CsInTeO₃Br₂ (P1̄), temperature: 300; Boltzmann equation in r²SCAN (remark: relaxed again to a volume 8% smaller than its try's); mean width of the phonons, as a share of their frequency, at 300 K by the Boltzmann equation in r2SCAN: 8.38 %